First-principles data

Calculations on a neutral Mg interstitial in CaMg8Al4 (space group C2/m) (26-atom cell, from the pure elements) with HSE06 (remark: doubtful: it includes the strain energy of another functional's geometry) yield a formation energy of 1.98 eV. Calculations on TiBr2Cl (space group Ama2) with optPBE-vdW yield a D(E) averaged from about 0.4 eV below to about 0.4 eV above EF of 1.102 states/eV per atom and a maximum spin magnetic moment on a single atom of 0.143 Bohr magnetons.